Substitutional tin on the tungsten site (Sn_W) in barium tungstate (No. 15) (sublattice concentration 1/4) was studied in r²SCAN, where its energy of substitution equals 8.12 eV.